DFT results

Within B2GP-PLYP-D3(BJ)//ωB97X-D3(BJ), gaseous MoCp⁻ (septet, anion of: (cyclopentadienyl)molybdenum) (remark: the quintet is spin-contaminated, so the true gap may differ much) is found to have an electronic energy of the quintet state with respect to the septet state of 0.54 eV.
Within RPBE//rev-vdW-DF2, the reaction BN(CH3)2* → N(CH3)2* + B* on Mo(321) (remark: not checked against measurements) is found to have a ΔEr (each adsorbed species calculated separately) of -0.02 eV.
planar-constrained hexagonal h-Zn0.67Mg0.33O doped with Y on 4.17% of cation sites and charge-balanced by 2.08% cation vacancies (stress-free, one quasi-random Zn29Mg16Y2O48 cell) was studied in DFT-r2SCAN (remark: not checked against measurements), where its a lattice parameter equals 3.471 Å and its c lattice parameter equals 4.372 Å.
Within DFT-r2SCAN, an extra Ba atom in amorphous Si3N4 (Fermi level at mid-gap) (remark: not checked against measurements; a learned potential made the glass; no lower charge was tried; the guest binds to a flaw of the glass in some cells) is found to have a lowest-energy charge state of 0.00 e.